Calculated properties

Calculations on thermal ALD of Co on Co(0001) from Co(iPr-amd)2, then Si2H6 (doses: 10 Pa for 2 s then 100 Pa for 10 s, with 5 s purges, iPr-amd: N,N'-diisopropylacetamidinate) with a mean-field microkinetic model on optB88-vdW//rev-vdW-DF2 (worse than guessing on published processes) (remark: this model missed its lab check; the precursor already loosens a ligand as it lands; the model has no sink for the precursor's carbon, so any that stays limits growth; saturation is unsure, as dense layers rebuild the surface; no growth of Co, with solid SiC favoured; that may be false, as this functional puts deposition too far uphill) yield a net Co growth per cycle (200 °C) of 0.00 atoms/nm², a net Co growth per cycle (300 °C) of 0.00 atoms/nm² and a net Co growth per cycle (400 °C) of 0.00 atoms/nm².
With a mean-field microkinetic model on rev-vdW-DF2 (worse than guessing on published processes), we obtain for thermal ALD of CoSi2 on Co/Si-terminated CoSi2(110) using Co(acac)3 followed by SiH2I2 (doses: 10 Pa for 2 s then 100 Pa for 10 s, with 5 s purges, acac: acetylacetonate) (remark: this model missed its lab check; the model has no sink for the precursor's carbon, so any that stays limits growth; no growth of CoSi2, with solid C favoured; that may be false, as this functional puts deposition too far uphill) a net Co growth per cycle (200 °C) of 0.00 atoms/nm², a net Si growth per cycle (200 °C) of 0.00 atoms/nm², a net Co growth per cycle (300 °C) of 0.00 atoms/nm², a net Si growth per cycle (300 °C) of 0.00 atoms/nm², a net Co growth per cycle (400 °C) of 0.00 atoms/nm² and a net Si growth per cycle (400 °C) of 0.00 atoms/nm².